DFT results

GGA-PBEsol gives grain-boundary diffusion of Re in the Σ9 (114)[1-10] symmetric tilt boundary of bcc Mo (remark: the same calculation in r2SCAN missed its lab check) an energy of substitutional Re relative to the lowest-energy Re configuration there of 0.00 eV and a ΔE of the Re interstitial or interstitialcy vs. the most stable Re configuration there of 1.56 eV.
r²SCAN gives rhenium diffusion along the Σ11 (113)[1-10] symmetric tilt grain boundary in face-centered cubic iridium (remark: this method missed its lab check) an energy of substitutional Re relative to the lowest-energy Re configuration there of 0.00 eV and an energy of the Re–vacancy complex on Ir sites above the most stable Re configuration there of 1.46 eV.